Calculated properties

lead(II) chloride, ultrathin sheet | DFT-r2SCAN | ionization energy 7.58 eV